First-principles data

crystal; system; method; shortest Zr bond length at the most stable site at the domain wall [Å]; Bader atomic charge of Zr in the minimum-energy configuration at the domain wall [e]; smallest Zr bond length, lower-energy domain [Å]; net atomic charge of Zr from Bader analysis, preferred domain [e]
Zr(Hf) substitutional point defect at the 180° domain wall with (010) wall plane in FE orthorhombic Pca2_1 HfO2; with the tetragonal pattern kept and the polar layers in register, at +1% biaxial strain across the polar axis, charge 0, defect at (0, 0, 0) of the non-polar parent's cell, one defect per 53 Å² of wall; r2SCAN+rVV10; 2.04; 2.69; 2.04; 2.70
Zr(Hf) substitutional point defect at the 180° domain wall with (010) wall plane in FE orthorhombic Pca2_1 Hf0.5Zr0.5O2; tetragonal motif maintained, polar layers lined up, layer-by-layer cation alternation along the c axis, 0 charge state, defect at x = 0, y = 0, z = 0 of the nonpolar parent cell, 1 defect per 53 Å² of domain wall; r2SCAN+rVV10; 2.04; 2.69; 2.04; 2.69